{"compound": "MFM capacitor at V = 0 (film: Pca21 Hf0.5Zr0.5O2 (001), both electrodes: TiN (111) with Ti termination)", "system": "8 cation planes thick, ordered alloy, rock-salt TiN strained to fit the film, abrupt single-domain model, polarization counted from cubic fluorite, with Zr in place of all the outermost cations at its top interface, polarized toward the top interface, at the interface that the polarization points toward", "method": "r²SCAN+rVV10", "remark": "not checked against measurements; the film reconstructed here", "number of contacts per unit area between film O and electrode Ti atoms [per nm²]": 22.7, "d_min(O_film–Ti_electrode) [angstrom]": 2.01, "mean contact distance between the film's oxygen and the electrode's titanium atoms [angstrom]": 2.16, "number of contacts per unit area between film Zr and electrode Ti atoms [per nm²]": 24.0, "d_min(Zr_film–Ti_electrode) [angstrom]": 2.72, "mean contact distance between the film's zirconium and the electrode's titanium atoms [angstrom]": 3.23}